{"formula": "NiWP2", "sg": "P63/mmc", "case": "(10-10) surface, 11.5 Å film", "xc": "DFT (LDA)", "D(E) averaged from about 0.2 eV below to about 0.2 eV above E_F [states/eV per atom]": 0.442}
{"formula": "AgZr₄", "sg": "I4/mmm", "case": "(101)-oriented surface, 9.4 Å film", "xc": "rev-vdW-DF2", "D(E) averaged from about 0.2 eV below to about 0.2 eV above E_F [states/eV per atom]": 1.268}
{"formula": "ZrPd5In4", "sg": "P4/mmm", "case": "(110) surface, 4.7 Å film", "xc": "hybrid DFT (HSE06)", "D(E) averaged from about 0.2 eV below to about 0.2 eV above E_F [states/eV per atom]": 0.402}
{"formula": "La5Ag4Cu", "sg": "P4/mmm", "case": "(110) surface, 7.8 Å film", "xc": "DFT (PBEsol)", "D(E) averaged from about 0.2 eV below to about 0.2 eV above E_F [states/eV per atom]": 1.221}
{"formula": "MgCa₅", "sg": "P-6m2", "case": "(11-20)-oriented surface, 7.6 Å film", "xc": "DFT (r2SCAN)", "remark": "doubtful", "D(E) averaged from about 0.2 eV below to about 0.2 eV above E_F [states/eV per atom]": 1.064}
{"formula": "MoW₆", "sg": "Fmmm", "case": "(001)-oriented surface, 15.6 Å film", "xc": "DFT (PBEsol)", "D(E) averaged from about 0.2 eV below to about 0.2 eV above E_F [states/eV per atom]": 0.651}
{"formula": "SrAuZnSi2", "sg": "I-4m2", "case": "(100) surface, 8.5 Å film", "xc": "hybrid DFT (HSE06)", "D(E) averaged from about 0.2 eV below to about 0.2 eV above E_F [states/eV per atom]": 0.298}
{"formula": "Ru₃Nb₂Ti", "sg": "P4/mmm", "case": "(101)-oriented surface, 11.6 Å film", "xc": "hybrid DFT (HSE06)", "D(E) averaged from about 0.2 eV below to about 0.2 eV above E_F [states/eV per atom]": 0.427}
{"formula": "Al₄RhYGe₂", "sg": "R-3m", "case": "(11-20)-oriented surface, 4.1 Å film", "xc": "hybrid DFT (HSE06)", "D(E) averaged from about 0.2 eV below to about 0.2 eV above E_F [states/eV per atom]": 0.189}
{"formula": "Rh4NiSi2", "sg": "R-3m", "case": "(0001) surface, 13.1 Å film", "xc": "hybrid DFT (HSE06)", "D(E) averaged from about 0.2 eV below to about 0.2 eV above E_F [states/eV per atom]": 0.293, "near-E_F spin polarization [%]": 12.53, "maximum atom-resolved spin moment [Bohr magnetons]": 1.300}
{"formula": "Y2Pt6Al", "sg": "C2/m", "case": "(001) surface, 6.0 Å film", "xc": "hybrid DFT (HSE06)", "D(E) averaged from about 0.2 eV below to about 0.2 eV above E_F [states/eV per atom]": 0.448}
{"formula": "Sr2Ni2As2N", "sg": "C2/m", "case": "(010) surface, 4.0 Å film", "xc": "DFT (PBEsol)", "D(E) averaged from about 0.2 eV below to about 0.2 eV above E_F [states/eV per atom]": 0.594}
{"formula": "NiCaPN", "case": "(100) surface slab, about 7 Å thick (on the ordered crystal's own axes)", "xc": "WC", "D(E) averaged from about 0.2 eV below to about 0.2 eV above E_F [states/eV per atom]": 0.430}
{"formula": "AlPt₈", "sg": "I4/mmm", "case": "(100)-oriented surface, 4.1 Å film", "xc": "hybrid DFT (HSE06)", "D(E) averaged from about 0.2 eV below to about 0.2 eV above E_F [states/eV per atom]": 0.832}
{"formula": "PdIr₂Si₂", "sg": "P4/mbm", "case": "(100)-oriented surface, 14.0 Å film", "xc": "DFT (r2SCAN)", "D(E) averaged from about 0.2 eV below to about 0.2 eV above E_F [states/eV per atom]": 0.398}
{"formula": "Cu₅Ta", "sg": "P4/mmm", "case": "(101)-oriented surface, 5.2 Å film", "xc": "r²SCAN+SOC", "D(E) averaged from about 0.2 eV below to about 0.2 eV above E_F [states/eV per atom]": 0.687}